Simulation summary

Formula & Space group & System & Theory & EA [eV] \\
\hline
CuF$_3$ & - & two-dimensional (2D) nanosheet & r2SCAN+D4 & 8.4 \\
orthorhombic LiSb$_3$O$_4$Cl$_2$ & Amm2, No. 38 & (110)-oriented surface, 7.5 Å thick & TM & 3.3 \\